amorphous Ga-Zn-O with Ga:Zn = 1:1, Ga atom (neighbours O at 1.85, 1.86, 1.87 and 1.88 Å; nearest metal Zn at 3.00 Å; 4.25 Å from the defect) at an O vacancy (charge +1; the missing O was bonded to 2 Ga and 2 Zn; nearest metals Ga at 1.7 Å, Zn at 2.0 Å, Ga at 2.5 Å, Zn at 2.7 Å and Zn at 2.9 Å)
functional: DFT (r2SCAN)
remark: a learned potential made the glass; this form is never the stable one in HSE06
net s spin on the atom (in its PAW sphere): 0.006 electrons
net p spin on the atom (in its PAW sphere): 0.006 electrons
net d spin on the atom (in its PAW sphere): 0.001 electrons

amorphous InGaZnO4 of low density (5.53 g/cm³), Ga atom (neighbours O at 1.84, 1.85, 1.85 and 1.86 Å; nearest metal Zn at 3.11 Å; 4.58 Å from the defect) at an O vacancy (charge +1; the missing O was bonded to 2 In, 1 Ga and 1 Zn; nearest metals Ga at 1.7 Å, Zn at 2.0 Å, In at 2.5 Å, In at 2.9 Å and Ga at 3.2 Å)
functional: HSE06 on r²SCAN geometries
remark: a learned potential made the glass; this form is never the stable one in HSE06
net s spin on the atom (in its PAW sphere): 0.006 electrons
net p spin on the atom (in its PAW sphere): 0.007 electrons
net d spin on the atom (in its PAW sphere): 0.001 electrons

In-Ga-Zn oxide (amorphous, 1:3:2 metal atomic ratio), Zn atom (neighbours O at 1.88, 1.92 and 2.03 Å; nearest metal Ga at 2.85 Å; 2.11 Å from the defect) at an O vacancy (charge +1; the missing O was bonded to 2 In and 2 Zn; nearest metals In at 2.0 Å, Zn at 2.1 Å, Zn at 2.3 Å, In at 2.8 Å and Zn at 3.2 Å)
functional: HSE06 on r²SCAN geometries
remark: a learned potential made the glass; this form is never the stable one in HSE06
net s spin on the atom (in its PAW sphere): 0.012 electrons
net p spin on the atom (in its PAW sphere): 0.017 electrons
net d spin on the atom (in its PAW sphere): 0.008 electrons

In-Ga-Zn oxide (amorphous, 5:1:6 metal atomic ratio), H atom (nearest O at 0.972 and 2.65 Å; its O has Zn at 2.05 Å (which has 4 O), In at 2.30 Å (5 O), In at 2.33 Å (5 O)) at an O vacancy holding two H (charge +1; as one H on metal and a hydroxyl; the missing O was bonded to 2 In and 1 Ga; nearest metals Ga at 1.9 Å, In at 2.4 Å, In at 2.5 Å, Zn at 3.2 Å and Zn at 3.7 Å)
functional: HSE06 on r²SCAN geometries
remark: a learned potential made the glass; this form is never the stable one in HSE06
net s spin on the atom (in its PAW sphere): -0.003 electrons

glassy Ga2O3, Ga atom (neighbours O at 1.85, 1.88, 1.92 and 2.22 Å; nearest metal Ga at 3.00 Å; 1.54 Å from the defect) with the most spin in its sphere at an O vacancy (charge +1; the missing O was bonded to 3 Ga; nearest metals Ga at 1.5 Å, Ga at 1.8 Å, Ga at 2.3 Å, Ga at 3.2 Å and Ga at 3.3 Å)
functional: LAK on r²SCAN geometries
remark: a learned potential made the glass; this form is never the stable one in HSE06
net s spin on the atom (in its PAW sphere): 0.058 electrons
net p spin on the atom (in its PAW sphere): 0.068 electrons
net d spin on the atom (in its PAW sphere): 0.013 electrons

amorphous In-Ga-O with In:Ga = 1:2, In atom (neighbours O at 2.11, 2.15, 2.21, 2.23, 2.24 and 2.26 Å; nearest metal Ga at 2.96 Å; 4.46 Å from the defect) at an O vacancy holding two H (charge +1; as H2; the missing O was bonded to 4 Ga; nearest metals Ga at 1.9 Å, Ga at 2.2 Å, Ga at 2.3 Å, Ga at 2.3 Å and Ga at 3.3 Å)
functional: DFT (r2SCAN)
remark: a learned potential made the glass; this form is never the stable one in HSE06
net s spin on the atom (in its PAW sphere): 0.001 electrons
net p spin on the atom (in its PAW sphere): 0.001 electrons
net d spin on the atom (in its PAW sphere): 0.001 electrons

amorphous Ga-Zn-O with Ga:Zn = 5:1, Ga atom (neighbours O at 1.89, 1.93, 2.04 and 2.17 Å; H at 1.97 Å; nearest metal Ga at 2.72 Å; 1.76 Å from the defect) with the most spin in its sphere at an O vacancy holding one H (charge 0; as H on metal; the missing O was bonded to 2 Ga and 1 Zn; nearest metals Ga at 1.8 Å, Zn at 2.0 Å, Ga at 2.2 Å, Ga at 2.6 Å and Ga at 2.8 Å)
functional: DFT (r2SCAN)
remark: a learned potential made the glass; this form is never the stable one in HSE06
net s spin on the atom (in its PAW sphere): 0.100 electrons
net p spin on the atom (in its PAW sphere): 0.060 electrons
net d spin on the atom (in its PAW sphere): 0.009 electrons

amorphous In-Ga-Zn oxide (In:Ga:Zn = 1:2:1), O atom (neighbours Ga at 1.93 Å (which has 4 O), Ga at 1.96 Å (3 O), Zn at 2.20 Å (5 O), In at 2.29 Å (6 O); 2.67 Å from the defect) at an O vacancy (charge +1; the missing O was bonded to 1 In, 1 Ga and 1 Zn; nearest metals Ga at 1.9 Å, Zn at 2.0 Å, In at 2.9 Å, Ga at 3.1 Å and Ga at 3.2 Å)
functional: LAK on r²SCAN geometries
remark: a learned potential made the glass; this form is never the stable one in HSE06
net s spin on the atom (in its PAW sphere): 0.006 electrons
net p spin on the atom (in its PAW sphere): 0.068 electrons